Calculated properties

The etch step (*Ge)GeF3 + H2O(g) → *GeH + GeF3(OH)(g) (H2O breaking the last Ge-Ge back bond; once the site has reacted with 2 HF) on Ge(111), with one H on each top Ge atom (1.25 nm² cell) was studied in HSE06-D3(BJ)//r²SCAN+rVV10 with a ωB97M-V cluster correction (remark: not checked against measurements), where its initial-state adsorption energy Ead (negative for binding) equals -0.30 eV.

Within RPBE//r²SCAN+rVV10, the etch step (*N)2SiF2 + Cl(g) → (*N)SiClF2 + *N• (Cl• breaking the Si-N back bond, from the Si side; once the site has reacted with 1 HF; the site also has a dative bond to *NH2) on β-Si3N4(0001) with 6.0 F and 6.0 NH per nm² (1.50 nm² cell) (remark: not checked against measurements; the gas has taken charge in one state, which semilocal DFT tends to put too low; without the halogen atom's spin-orbit coupling) is found to have a binding energy of the reactant on the surface before reaction (negative if bound) of -0.19 eV.

Within r²SCAN+rVV10, the etch step (*O)3SiF + CF3(g) → (*O)2SiF(CF3) + *O• (CF3• breaking the Si-O back bond, from the Si side) on α-cristobalite SiO2(101) with 4.9 F per nm² (1.63 nm² cell) (remark: not checked against measurements) is found to have an initial-state adsorption energy Ead (negative for binding) of -0.20 eV and a reaction energy from separated reactants to product of 2.21 eV.